Relaxed structures from a DFT study of an adlayer of CH3CH(CH2)CH3 on Al/Cu-terminated η2-CuAl(001) (axes b < c < a)

They can include metastable forms and reference structures, such as a clean host or a free molecule. Learned potentials proposed many of the starting structures, and made any amorphous part.

A slab (Al60C8Cu55H18), relaxed in rev-vdW-DF2 with the first 80 atoms held:
141
Lattice="11.861 0 0 -5.7262 10.3872 0 0 0 30" pbc="T T F"
Al 3.222 1.439 6
Cu 5.719 1.651 6.026
Al -0.295 3.516 6
Cu 2.202 3.728 6.026
Al 8.048 5.594 6
Cu -1.315 5.806 6.026
Al 4.531 7.671 6
Cu 7.028 7.883 6.026
Al 1.013 9.749 6
Cu 3.511 9.961 6.026
Al 8.217 1.863 6.053
Al 4.699 3.94 6.053
Al 1.182 6.018 6.053
Al -2.335 8.095 6.053
Al 6.008 10.173 6.053
Cu 1.074 1.818 7.314
Cu 9.417 3.895 7.314
Cu 5.9 5.973 7.314
Cu 2.382 8.05 7.314
Cu -1.135 10.128 7.314
Cu 10.333 1.429 7.399
Cu 6.815 3.507 7.399
Cu 3.298 5.584 7.399
Cu -0.219 7.662 7.399
Cu -3.737 9.739 7.399
Al 5.745 1.694 8.638
Al 2.228 3.772 8.638
Al -1.29 5.849 8.638
Al 7.054 7.926 8.638
Al 3.536 10.004 8.638
Al 2.954 0.985 8.86
Al -0.563 3.063 8.86
Al 7.78 5.14 8.86
Al 4.263 7.217 8.86
Al 0.745 9.295 8.86
Al 0.163 0.276 9.083
Al 8.507 2.353 9.083
Al 4.989 4.431 9.083
Al 1.472 6.508 9.083
Al -2.046 8.586 9.083
Cu 7.436 0.541 10.321
Cu 3.919 2.618 10.321
Cu 0.401 4.696 10.321
Cu -3.116 6.773 10.321
Cu 5.227 8.851 10.321
Cu 4.834 0.152 10.406
Cu 1.317 2.229 10.406
Cu -2.201 4.307 10.406
Cu 6.143 6.384 10.406
Cu 2.625 8.462 10.406
Al 9.552 0.107 11.668
Cu 0.189 0.319 11.694
Al 2.686 0.531 11.72
Al 6.035 2.185 11.668
Cu 8.532 2.397 11.694
Al -0.832 2.608 11.72
Al 2.517 4.262 11.668
Cu 5.015 4.474 11.694
Al 7.512 4.686 11.72
Al -1 6.34 11.668
Cu 1.497 6.551 11.694
Al 3.995 6.763 11.72
Al -4.518 8.417 11.668
Cu -2.02 8.629 11.694
Al 0.477 8.841 11.72
Cu 7.404 0.486 12.982
Cu 3.886 2.564 12.982
Cu 0.369 4.641 12.982
Cu -3.148 6.718 12.982
Cu 5.195 8.796 12.982
Cu 4.802 0.097 13.067
Cu 1.284 2.175 13.067
Cu -2.233 4.252 13.067
Cu 6.111 6.33 13.067
Cu 2.593 8.407 13.067
Al 0.214 0.362 14.305
Al 8.557 2.44 14.305
Al 5.04 4.517 14.305
Al 1.523 6.595 14.305
Al -1.995 8.672 14.305
Al 2.276 3.847 14.522
Al -1.247 5.921 14.531
Al 7.096 8.006 14.522
Al 5.765 1.696 14.631
Al 3.528 10.023 14.632
Al 2.945 1.045 14.725
Al 4.32 7.239 14.726
Al 0.755 9.311 14.69
Al -0.53 3.121 14.751
Al 7.815 5.197 14.751
Cu 10.264 1.306 16.045
Cu 6.74 3.387 16.045
Cu 3.216 5.46 16.065
Cu -0.296 7.532 16.065
Cu -3.806 9.607 16.065
Cu 7.713 1.01 16.208
Cu 4.21 3.049 16.168
Cu 0.674 5.159 16.185
Cu -2.842 7.236 16.185
Cu 5.464 9.314 16.168
Al 0.596 1.003 17.105
Al 8.935 3.079 17.107
Al 5.416 5.161 17.104
Al 1.942 7.327 17.089
Al -1.556 9.393 17.089
Cu 0.868 9.502 17.148
Cu 3.069 1.163 17.213
Cu 4.362 7.404 17.214
Cu -0.459 3.234 17.254
Al 2.02 3.396 17.278
Cu 7.879 5.314 17.254
Al -1.51 5.477 17.306
Al 6.825 7.564 17.278
Al 5.611 1.472 17.705
Al 3.406 9.78 17.706
H 4.241 4.032 19.301
H 6.312 9.848 19.293
H 9.283 1.07 19.613
C 6.05 1.858 19.637
H 6.996 2.433 19.613
C 3.529 10.35 19.637
H 3.227 1.671 19.82
H 4.759 7.805 19.825
H 6.322 0.857 20.022
H 2.525 10.089 20.025
H -0.089 1.005 20.16
H 5.711 4.559 20.177
C 4.78 3.974 20.266
C 5.998 10.295 20.256
C 5.073 2.516 20.625
C 4.587 9.83 20.623
C 3.781 1.71 20.776
C 4.526 8.309 20.78
H 4.144 4.463 21.02
H -5.119 9.988 21.009
H 3.992 0.671 21.075
H 3.52 7.981 21.087
H 3.112 2.155 21.53
H 5.248 7.951 21.531
H 5.566 2.526 21.618
H 4.357 10.268 21.615

A slab (Al60C8Cu55H18), relaxed in rev-vdW-DF2 with the first 80 atoms held:
141
Lattice="11.861 0 0 -5.7262 10.3872 0 0 0 30" pbc="T T F"
Al 3.222 1.439 6
Cu 5.719 1.651 6.026
Al -0.295 3.516 6
Cu 2.202 3.728 6.026
Al 8.048 5.594 6
Cu -1.315 5.806 6.026
Al 4.531 7.671 6
Cu 7.028 7.883 6.026
Al 1.013 9.749 6
Cu 3.511 9.961 6.026
Al 8.217 1.863 6.053
Al 4.699 3.94 6.053
Al 1.182 6.018 6.053
Al -2.335 8.095 6.053
Al 6.008 10.173 6.053
Cu 1.074 1.818 7.314
Cu 9.417 3.895 7.314
Cu 5.9 5.973 7.314
Cu 2.382 8.05 7.314
Cu -1.135 10.128 7.314
Cu 10.333 1.429 7.399
Cu 6.815 3.507 7.399
Cu 3.298 5.584 7.399
Cu -0.219 7.662 7.399
Cu -3.737 9.739 7.399
Al 5.745 1.694 8.638
Al 2.228 3.772 8.638
Al -1.29 5.849 8.638
Al 7.054 7.926 8.638
Al 3.536 10.004 8.638
Al 2.954 0.985 8.86
Al -0.563 3.063 8.86
Al 7.78 5.14 8.86
Al 4.263 7.217 8.86
Al 0.745 9.295 8.86
Al 0.163 0.276 9.083
Al 8.507 2.353 9.083
Al 4.989 4.431 9.083
Al 1.472 6.508 9.083
Al -2.046 8.586 9.083
Cu 7.436 0.541 10.321
Cu 3.919 2.618 10.321
Cu 0.401 4.696 10.321
Cu -3.116 6.773 10.321
Cu 5.227 8.851 10.321
Cu 4.834 0.152 10.406
Cu 1.317 2.229 10.406
Cu -2.201 4.307 10.406
Cu 6.143 6.384 10.406
Cu 2.625 8.462 10.406
Al 9.552 0.107 11.668
Cu 0.189 0.319 11.694
Al 2.686 0.531 11.72
Al 6.035 2.185 11.668
Cu 8.532 2.397 11.694
Al -0.832 2.608 11.72
Al 2.517 4.262 11.668
Cu 5.015 4.474 11.694
Al 7.512 4.686 11.72
Al -1 6.34 11.668
Cu 1.497 6.551 11.694
Al 3.995 6.763 11.72
Al -4.518 8.417 11.668
Cu -2.02 8.629 11.694
Al 0.477 8.841 11.72
Cu 7.404 0.486 12.982
Cu 3.886 2.564 12.982
Cu 0.369 4.641 12.982
Cu -3.148 6.718 12.982
Cu 5.195 8.796 12.982
Cu 4.802 0.097 13.067
Cu 1.284 2.175 13.067
Cu -2.233 4.252 13.067
Cu 6.111 6.33 13.067
Cu 2.593 8.407 13.067
Al 0.214 0.362 14.305
Al 8.557 2.44 14.305
Al 5.04 4.517 14.305
Al 1.523 6.595 14.305
Al -1.995 8.672 14.305
Al 5.787 1.761 14.536
Al 2.265 3.842 14.536
Al 7.104 8.006 14.516
Al -1.28 5.86 14.625
Al 3.539 10.018 14.617
Al 2.983 1.037 14.75
Al -0.509 3.083 14.713
Al 7.77 5.199 14.73
Al 4.317 7.237 14.728
Al 0.736 9.354 14.724
Cu 10.259 1.304 16.027
Cu -0.287 7.534 16.044
Cu 6.743 3.374 16.067
Cu 3.216 5.455 16.066
Cu -3.813 9.611 16.065
Cu 7.727 0.986 16.176
Cu 4.18 3.062 16.176
Cu 0.65 5.168 16.187
Cu -2.825 7.207 16.18
Cu 5.466 9.303 16.152
Al 0.573 0.984 17.145
Al 8.984 3.149 17.082
Al 5.422 5.164 17.104
Al 1.937 7.299 17.104
Al -1.603 9.314 17.103
Cu -0.456 3.236 17.187
Cu 7.89 5.321 17.221
Cu 4.368 7.396 17.215
Cu 0.861 9.475 17.21
Cu 3.05 1.151 17.256
Al 5.547 1.322 17.321
Al 1.994 3.409 17.315
Al 6.838 7.569 17.273
Al -1.44 5.604 17.688
Al 3.392 9.748 17.657
H 11.598 0.273 19.098
H -2.696 8.104 19.384
C 9.471 0.095 19.5
H 9.045 1.116 19.476
H 0.077 6.518 19.515
C -0.863 5.936 19.593
H -0.561 4.928 19.937
H 8.191 5.756 19.912
C 10.919 0.13 19.991
H 5.403 8.343 19.953
H -1.174 8.624 20.169
H 3.122 9.908 20.211
C -2.097 8.038 20.311
H -0.884 2.268 20.413
C -1.785 6.577 20.641
C 5.612 9.192 20.625
C -3.07 5.77 20.841
C -0.659 1.315 20.917
H 6.685 9.182 20.871
H 9.013 4.724 21.107
H -2.684 8.52 21.11
H 0.396 1.336 21.235
H 8.164 6.201 21.637
H -1.243 6.574 21.609
H 5.046 9.025 21.557
H 10.572 1.252 21.819

A slab (Al60C12Cu55H27), relaxed in rev-vdW-DF2 with the first 80 atoms held:
154
Lattice="11.861 0 0 -5.7262 10.3872 0 0 0 30" pbc="T T F"
Al 3.222 1.439 6
Cu 5.719 1.651 6.026
Al -0.295 3.516 6
Cu 2.202 3.728 6.026
Al 8.048 5.594 6
Cu -1.315 5.806 6.026
Al 4.531 7.671 6
Cu 7.028 7.883 6.026
Al 1.013 9.749 6
Cu 3.511 9.961 6.026
Al 8.217 1.863 6.053
Al 4.699 3.94 6.053
Al 1.182 6.018 6.053
Al -2.335 8.095 6.053
Al 6.008 10.173 6.053
Cu 1.074 1.818 7.314
Cu 9.417 3.895 7.314
Cu 5.9 5.973 7.314
Cu 2.382 8.05 7.314
Cu -1.135 10.128 7.314
Cu 10.333 1.429 7.399
Cu 6.815 3.507 7.399
Cu 3.298 5.584 7.399
Cu -0.219 7.662 7.399
Cu -3.737 9.739 7.399
Al 5.745 1.694 8.638
Al 2.228 3.772 8.638
Al -1.29 5.849 8.638
Al 7.054 7.926 8.638
Al 3.536 10.004 8.638
Al 2.954 0.985 8.86
Al -0.563 3.063 8.86
Al 7.78 5.14 8.86
Al 4.263 7.217 8.86
Al 0.745 9.295 8.86
Al 0.163 0.276 9.083
Al 8.507 2.353 9.083
Al 4.989 4.431 9.083
Al 1.472 6.508 9.083
Al -2.046 8.586 9.083
Cu 7.436 0.541 10.321
Cu 3.919 2.618 10.321
Cu 0.401 4.696 10.321
Cu -3.116 6.773 10.321
Cu 5.227 8.851 10.321
Cu 4.834 0.152 10.406
Cu 1.317 2.229 10.406
Cu -2.201 4.307 10.406
Cu 6.143 6.384 10.406
Cu 2.625 8.462 10.406
Al 9.552 0.107 11.668
Cu 0.189 0.319 11.694
Al 2.686 0.531 11.72
Al 6.035 2.185 11.668
Cu 8.532 2.397 11.694
Al -0.832 2.608 11.72
Al 2.517 4.262 11.668
Cu 5.015 4.474 11.694
Al 7.512 4.686 11.72
Al -1 6.34 11.668
Cu 1.497 6.551 11.694
Al 3.995 6.763 11.72
Al -4.518 8.417 11.668
Cu -2.02 8.629 11.694
Al 0.477 8.841 11.72
Cu 7.404 0.486 12.982
Cu 3.886 2.564 12.982
Cu 0.369 4.641 12.982
Cu -3.148 6.718 12.982
Cu 5.195 8.796 12.982
Cu 4.802 0.097 13.067
Cu 1.284 2.175 13.067
Cu -2.233 4.252 13.067
Cu 6.111 6.33 13.067
Cu 2.593 8.407 13.067
Al 0.214 0.362 14.305
Al 8.557 2.44 14.305
Al 5.04 4.517 14.305
Al 1.523 6.595 14.305
Al -1.995 8.672 14.305
Al 2.273 3.85 14.525
Al 3.582 10.089 14.518
Al 5.755 1.71 14.624
Al -1.292 5.864 14.631
Al 7.073 7.926 14.626
Al 2.947 1.044 14.711
Al -0.507 3.084 14.726
Al 7.792 5.157 14.684
Al 4.256 7.274 14.724
Al 0.803 9.318 14.722
Cu 6.742 3.388 16.039
Cu -0.291 7.54 16.041
Cu -3.812 9.618 16.023
Cu 10.25 1.31 16.064
Cu 3.229 5.453 16.062
Cu 5.51 9.277 16.145
Cu 7.685 1.026 16.195
Cu 4.213 3.065 16.179
Cu 0.642 5.158 16.174
Cu -2.83 7.245 16.191
Al 0.579 0.984 17.134
Al 8.972 3.18 17.082
Al 5.471 5.228 17.095
Cu 7.895 5.356 17.148
Al 1.904 7.246 17.097
Al -1.58 9.382 17.075
Cu 3.049 1.165 17.183
Cu -0.46 3.247 17.217
Cu 4.376 7.397 17.211
Cu 0.853 9.486 17.208
Al 2.017 3.404 17.286
Al 3.33 9.646 17.271
Al 5.598 1.446 17.681
Al -1.429 5.629 17.705
Al 6.931 7.692 17.668
H -5.471 10.302 19.083
H 1.434 5.671 19.328
H 8.368 1.512 19.42
H 5.668 3.192 19.537
C -4.525 8.393 19.513
H -3.432 8.561 19.506
C 5.588 2.088 19.594
C -1.331 6.255 19.621
H -1.252 7.359 19.562
H 4.549 1.88 19.916
H -0.177 3.682 19.872
H 4.642 8.706 19.933
H 1.032 9.91 19.865
H -2.353 6.051 19.996
C -5.251 9.655 19.984
H 8.083 3.072 20.242
H 1.205 7.235 20.171
H 7.16 7.572 20.233
C 1.122 6.14 20.28
H 2.269 0.428 20.422
C 8.007 1.977 20.355
C 6.567 1.55 20.648
C -0.306 5.724 20.636
C 5.252 9.332 20.605
C 6.463 0.031 20.803
C -0.411 4.208 20.817
H 4.684 10.246 20.837
C 1.33 0.13 20.916
H 1.846 5.821 21.047
H -0.295 10.108 21.036
H -1.428 3.91 21.116
H 0.797 1.046 21.221
H 8.694 1.672 21.16
H 5.393 8.77 21.544
H 6.289 1.998 21.624
H 0.292 3.844 21.584
H -0.538 6.185 21.617
H 1.396 10.047 21.604
H -4.136 9.951 21.825

A slab (Al60C12Cu55H27), relaxed in rev-vdW-DF2 with the first 80 atoms held:
154
Lattice="11.861 0 0 -5.7262 10.3872 0 0 0 30" pbc="T T F"
Al 3.222 1.439 6
Cu 5.719 1.651 6.026
Al -0.295 3.516 6
Cu 2.202 3.728 6.026
Al 8.048 5.594 6
Cu -1.315 5.806 6.026
Al 4.531 7.671 6
Cu 7.028 7.883 6.026
Al 1.013 9.749 6
Cu 3.511 9.961 6.026
Al 8.217 1.863 6.053
Al 4.699 3.94 6.053
Al 1.182 6.018 6.053
Al -2.335 8.095 6.053
Al 6.008 10.173 6.053
Cu 1.074 1.818 7.314
Cu 9.417 3.895 7.314
Cu 5.9 5.973 7.314
Cu 2.382 8.05 7.314
Cu -1.135 10.128 7.314
Cu 10.333 1.429 7.399
Cu 6.815 3.507 7.399
Cu 3.298 5.584 7.399
Cu -0.219 7.662 7.399
Cu -3.737 9.739 7.399
Al 5.745 1.694 8.638
Al 2.228 3.772 8.638
Al -1.29 5.849 8.638
Al 7.054 7.926 8.638
Al 3.536 10.004 8.638
Al 2.954 0.985 8.86
Al -0.563 3.063 8.86
Al 7.78 5.14 8.86
Al 4.263 7.217 8.86
Al 0.745 9.295 8.86
Al 0.163 0.276 9.083
Al 8.507 2.353 9.083
Al 4.989 4.431 9.083
Al 1.472 6.508 9.083
Al -2.046 8.586 9.083
Cu 7.436 0.541 10.321
Cu 3.919 2.618 10.321
Cu 0.401 4.696 10.321
Cu -3.116 6.773 10.321
Cu 5.227 8.851 10.321
Cu 4.834 0.152 10.406
Cu 1.317 2.229 10.406
Cu -2.201 4.307 10.406
Cu 6.143 6.384 10.406
Cu 2.625 8.462 10.406
Al 9.552 0.107 11.668
Cu 0.189 0.319 11.694
Al 2.686 0.531 11.72
Al 6.035 2.185 11.668
Cu 8.532 2.397 11.694
Al -0.832 2.608 11.72
Al 2.517 4.262 11.668
Cu 5.015 4.474 11.694
Al 7.512 4.686 11.72
Al -1 6.34 11.668
Cu 1.497 6.551 11.694
Al 3.995 6.763 11.72
Al -4.518 8.417 11.668
Cu -2.02 8.629 11.694
Al 0.477 8.841 11.72
Cu 7.404 0.486 12.982
Cu 3.886 2.564 12.982
Cu 0.369 4.641 12.982
Cu -3.148 6.718 12.982
Cu 5.195 8.796 12.982
Cu 4.802 0.097 13.067
Cu 1.284 2.175 13.067
Cu -2.233 4.252 13.067
Cu 6.111 6.33 13.067
Cu 2.593 8.407 13.067
Al 0.214 0.362 14.305
Al 8.557 2.44 14.305
Al 5.04 4.517 14.305
Al 1.523 6.595 14.305
Al -1.995 8.672 14.305
Al -1.245 5.927 14.525
Al 3.582 10.088 14.518
Al 5.742 1.71 14.63
Al 2.245 3.773 14.629
Al 7.063 7.94 14.619
Al 2.966 1.002 14.676
Al -0.57 3.116 14.722
Al 7.835 5.162 14.723
Al 4.256 7.279 14.72
Al 0.802 9.316 14.727
Cu 6.741 3.385 16.043
Cu 3.227 5.464 16.029
Cu -3.814 9.623 16.022
Cu 10.264 1.296 16.065
Cu -0.3 7.538 16.065
Cu 7.674 1.004 16.175
Cu 4.201 3.091 16.191
Cu 0.682 5.122 16.151
Cu -2.867 7.247 16.172
Cu 5.516 9.292 16.166
Al 0.632 1.048 17.133
Cu 3.061 1.197 17.136
Al 8.94 3.091 17.095
Al 5.455 5.221 17.092
Al 1.891 7.212 17.137
Al -1.582 9.411 17.067
Cu -0.45 3.237 17.207
Cu 7.888 5.327 17.209
Cu 4.368 7.396 17.205
Cu 0.847 9.476 17.218
Al -1.501 5.497 17.294
Al 3.321 9.632 17.268
Al 5.598 1.469 17.695
Al 2.095 3.522 17.67
Al 6.9 7.678 17.66
H 1.545 6.125 19.098
H -5.337 10.296 19.084
H 8.449 1.494 19.379
C 2.496 4.217 19.519
H 3.588 4.394 19.516
C -4.476 8.346 19.497
H -3.375 8.459 19.462
C 5.668 2.08 19.617
H 5.752 3.184 19.57
H -0.199 4.502 19.924
H 1.117 9.893 19.855
H 4.639 1.875 19.973
C 1.759 5.471 19.994
H 4.71 8.81 19.955
C -5.132 9.642 19.98
H 8.183 3.057 20.209
H 2.326 3.39 20.235
H 7.185 7.531 20.218
C 8.107 1.962 20.321
H 2.448 0.331 20.378
H 3.549 6.622 20.465
C 6.674 1.535 20.642
C 0.399 5.133 20.603
C 5.37 9.382 20.628
C 6.572 0.016 20.798
H -0.182 6.041 20.833
C 1.508 0.076 20.893
C 2.602 6.327 20.943
H 4.86 10.323 20.889
H 8.811 1.655 21.11
H -0.18 10.095 21.057
H 1.024 1.016 21.207
H 2.068 7.244 21.243
H 0.538 4.57 21.541
H 6.42 1.98 21.626
H 5.495 8.792 21.551
H 1.525 10.032 21.583
H -3.964 9.888 21.798
H 2.847 5.756 21.854

A slab (Al60C12Cu55H27), relaxed in rev-vdW-DF2 with the first 80 atoms held:
154
Lattice="11.861 0 0 -5.7262 10.3872 0 0 0 30" pbc="T T F"
Al 3.222 1.439 6
Cu 5.719 1.651 6.026
Al -0.295 3.516 6
Cu 2.202 3.728 6.026
Al 8.048 5.594 6
Cu -1.315 5.806 6.026
Al 4.531 7.671 6
Cu 7.028 7.883 6.026
Al 1.013 9.749 6
Cu 3.511 9.961 6.026
Al 8.217 1.863 6.053
Al 4.699 3.94 6.053
Al 1.182 6.018 6.053
Al -2.335 8.095 6.053
Al 6.008 10.173 6.053
Cu 1.074 1.818 7.314
Cu 9.417 3.895 7.314
Cu 5.9 5.973 7.314
Cu 2.382 8.05 7.314
Cu -1.135 10.128 7.314
Cu 10.333 1.429 7.399
Cu 6.815 3.507 7.399
Cu 3.298 5.584 7.399
Cu -0.219 7.662 7.399
Cu -3.737 9.739 7.399
Al 5.745 1.694 8.638
Al 2.228 3.772 8.638
Al -1.29 5.849 8.638
Al 7.054 7.926 8.638
Al 3.536 10.004 8.638
Al 2.954 0.985 8.86
Al -0.563 3.063 8.86
Al 7.78 5.14 8.86
Al 4.263 7.217 8.86
Al 0.745 9.295 8.86
Al 0.163 0.276 9.083
Al 8.507 2.353 9.083
Al 4.989 4.431 9.083
Al 1.472 6.508 9.083
Al -2.046 8.586 9.083
Cu 7.436 0.541 10.321
Cu 3.919 2.618 10.321
Cu 0.401 4.696 10.321
Cu -3.116 6.773 10.321
Cu 5.227 8.851 10.321
Cu 4.834 0.152 10.406
Cu 1.317 2.229 10.406
Cu -2.201 4.307 10.406
Cu 6.143 6.384 10.406
Cu 2.625 8.462 10.406
Al 9.552 0.107 11.668
Cu 0.189 0.319 11.694
Al 2.686 0.531 11.72
Al 6.035 2.185 11.668
Cu 8.532 2.397 11.694
Al -0.832 2.608 11.72
Al 2.517 4.262 11.668
Cu 5.015 4.474 11.694
Al 7.512 4.686 11.72
Al -1 6.34 11.668
Cu 1.497 6.551 11.694
Al 3.995 6.763 11.72
Al -4.518 8.417 11.668
Cu -2.02 8.629 11.694
Al 0.477 8.841 11.72
Cu 7.404 0.486 12.982
Cu 3.886 2.564 12.982
Cu 0.369 4.641 12.982
Cu -3.148 6.718 12.982
Cu 5.195 8.796 12.982
Cu 4.802 0.097 13.067
Cu 1.284 2.175 13.067
Cu -2.233 4.252 13.067
Cu 6.111 6.33 13.067
Cu 2.593 8.407 13.067
Al 0.214 0.362 14.305
Al 8.557 2.44 14.305
Al 5.04 4.517 14.305
Al 1.523 6.595 14.305
Al -1.995 8.672 14.305
Al 2.277 3.859 14.512
Al 7.101 8.005 14.523
Al 5.767 1.694 14.633
Al -1.281 5.866 14.622
Al 3.527 10.022 14.635
Al 2.946 1.046 14.723
Al -0.504 3.086 14.721
Al 7.774 5.198 14.717
Al 4.317 7.24 14.722
Al 0.756 9.314 14.682
Cu 10.259 1.311 16.04
Cu 6.742 3.384 16.039
Cu -0.288 7.541 16.038
Cu 3.215 5.465 16.061
Cu -3.803 9.61 16.059
Cu 7.721 1.026 16.217
Cu 4.209 3.051 16.159
Cu 0.65 5.18 16.186
Cu -2.814 7.223 16.183
Cu 5.469 9.314 16.165
Al 0.592 1.011 17.093
Al 8.971 3.147 17.092
Al 5.424 5.168 17.092
Al 1.943 7.335 17.082
Al -1.555 9.39 17.082
Cu 0.87 9.512 17.143
Cu 3.067 1.166 17.209
Cu -0.459 3.254 17.206
Cu 7.887 5.325 17.192
Cu 4.371 7.408 17.212
Al 2.012 3.41 17.254
Al 6.854 7.571 17.286
Al 5.611 1.478 17.704
Al -1.427 5.603 17.684
Al 3.41 9.786 17.707
H 4.242 4.066 19.281
H 6.326 9.872 19.28
H 1.38 5.663 19.36
H -1.314 7.342 19.545
H 9.295 1.095 19.596
C 6.028 1.865 19.64
H 6.982 2.427 19.628
C -1.394 6.238 19.599
C 3.541 10.375 19.633
H 3.196 1.726 19.788
H -0.218 3.669 19.838
H 4.766 7.834 19.832
H -2.426 6.028 19.943
H 6.282 0.861 20.032
H 2.54 10.12 20.03
H -0.073 1.039 20.132
C 4.78 4.002 20.246
H 5.72 4.572 20.157
H 1.124 7.214 20.211
C 6.015 10.329 20.238
C 1.043 6.118 20.31
C 5.047 2.541 20.613
C -0.392 5.694 20.63
C 4.607 9.866 20.617
C 3.74 1.757 20.75
C -0.494 4.175 20.783
C 4.549 8.347 20.788
H -1.521 3.864 21.035
H 4.149 4.505 20.997
H -5.098 10.032 20.991
H 3.929 0.714 21.054
H 1.748 5.795 21.093
H 3.549 8.021 21.114
H 3.069 2.215 21.495
H 5.284 7.994 21.529
H 5.527 2.547 21.613
H 0.181 3.801 21.57
H -0.648 6.139 21.613
H 4.383 10.312 21.608

A slab (Al60C12Cu55H27), relaxed in rev-vdW-DF2 with the first 80 atoms held:
154
Lattice="11.861 0 0 -5.7262 10.3872 0 0 0 30" pbc="T T F"
Al 3.222 1.439 6
Cu 5.719 1.651 6.026
Al -0.295 3.516 6
Cu 2.202 3.728 6.026
Al 8.048 5.594 6
Cu -1.315 5.806 6.026
Al 4.531 7.671 6
Cu 7.028 7.883 6.026
Al 1.013 9.749 6
Cu 3.511 9.961 6.026
Al 8.217 1.863 6.053
Al 4.699 3.94 6.053
Al 1.182 6.018 6.053
Al -2.335 8.095 6.053
Al 6.008 10.173 6.053
Cu 1.074 1.818 7.314
Cu 9.417 3.895 7.314
Cu 5.9 5.973 7.314
Cu 2.382 8.05 7.314
Cu -1.135 10.128 7.314
Cu 10.333 1.429 7.399
Cu 6.815 3.507 7.399
Cu 3.298 5.584 7.399
Cu -0.219 7.662 7.399
Cu -3.737 9.739 7.399
Al 5.745 1.694 8.638
Al 2.228 3.772 8.638
Al -1.29 5.849 8.638
Al 7.054 7.926 8.638
Al 3.536 10.004 8.638
Al 2.954 0.985 8.86
Al -0.563 3.063 8.86
Al 7.78 5.14 8.86
Al 4.263 7.217 8.86
Al 0.745 9.295 8.86
Al 0.163 0.276 9.083
Al 8.507 2.353 9.083
Al 4.989 4.431 9.083
Al 1.472 6.508 9.083
Al -2.046 8.586 9.083
Cu 7.436 0.541 10.321
Cu 3.919 2.618 10.321
Cu 0.401 4.696 10.321
Cu -3.116 6.773 10.321
Cu 5.227 8.851 10.321
Cu 4.834 0.152 10.406
Cu 1.317 2.229 10.406
Cu -2.201 4.307 10.406
Cu 6.143 6.384 10.406
Cu 2.625 8.462 10.406
Al 9.552 0.107 11.668
Cu 0.189 0.319 11.694
Al 2.686 0.531 11.72
Al 6.035 2.185 11.668
Cu 8.532 2.397 11.694
Al -0.832 2.608 11.72
Al 2.517 4.262 11.668
Cu 5.015 4.474 11.694
Al 7.512 4.686 11.72
Al -1 6.34 11.668
Cu 1.497 6.551 11.694
Al 3.995 6.763 11.72
Al -4.518 8.417 11.668
Cu -2.02 8.629 11.694
Al 0.477 8.841 11.72
Cu 7.404 0.486 12.982
Cu 3.886 2.564 12.982
Cu 0.369 4.641 12.982
Cu -3.148 6.718 12.982
Cu 5.195 8.796 12.982
Cu 4.802 0.097 13.067
Cu 1.284 2.175 13.067
Cu -2.233 4.252 13.067
Cu 6.111 6.33 13.067
Cu 2.593 8.407 13.067
Al 0.214 0.362 14.305
Al 8.557 2.44 14.305
Al 5.04 4.517 14.305
Al 1.523 6.595 14.305
Al -1.995 8.672 14.305
Al -1.245 5.926 14.525
Al 3.582 10.087 14.519
Al 5.742 1.711 14.63
Al 2.245 3.773 14.629
Al 7.063 7.94 14.619
Al 2.966 1.002 14.676
Al -0.57 3.116 14.722
Al 7.834 5.162 14.723
Al 4.256 7.279 14.719
Al 0.801 9.315 14.727
Cu 6.741 3.385 16.043
Cu 3.227 5.463 16.029
Cu -3.814 9.622 16.022
Cu 10.264 1.296 16.065
Cu -0.3 7.537 16.066
Cu 7.674 1.004 16.175
Cu 4.202 3.091 16.191
Cu 0.682 5.122 16.151
Cu -2.867 7.246 16.172
Cu 5.516 9.293 16.167
Al 0.632 1.049 17.132
Cu 3.061 1.198 17.136
Al 8.94 3.091 17.095
Al 5.455 5.22 17.092
Al 1.892 7.212 17.137
Al -1.582 9.411 17.066
Cu -0.45 3.237 17.208
Cu 7.889 5.326 17.209
Cu 4.37 7.395 17.203
Cu 0.847 9.475 17.217
Al -1.5 5.497 17.295
Al 3.321 9.631 17.268
Al 5.597 1.467 17.695
Al 2.094 3.524 17.669
Al 6.9 7.677 17.659
H 1.606 6.144 19.074
H -5.31 10.298 19.086
H 8.441 1.467 19.386
C 2.492 4.21 19.522
H 3.591 4.333 19.539
C -4.473 8.338 19.498
H -3.371 8.435 19.468
C 5.667 2.074 19.617
H 5.764 3.176 19.573
H 1.094 9.875 19.849
H -0.188 4.608 19.948
H 4.635 1.879 19.969
C 1.807 5.499 19.982
H 4.717 8.838 19.957
C -5.114 9.642 19.983
H 8.187 3.026 20.227
H 2.268 3.393 20.235
H 7.174 7.525 20.218
C 8.101 1.931 20.331
H 2.48 0.307 20.378
H 3.646 6.587 20.406
C 6.663 1.515 20.645
C 0.44 5.228 20.609
C 5.385 9.4 20.63
H -0.101 6.164 20.824
C 0.821 10.383 20.793
C 1.537 0.064 20.895
C 2.693 6.342 20.902
H 4.89 10.347 20.894
H -0.209 10.083 21.044
H 8.8 1.611 21.12
H 1.066 1.01 21.21
H 2.2 7.287 21.186
H 6.409 1.958 21.63
H 0.564 4.679 21.557
H 5.503 8.806 21.552
H 1.491 10.003 21.581
H 2.925 5.782 21.823
H -3.941 9.872 21.799
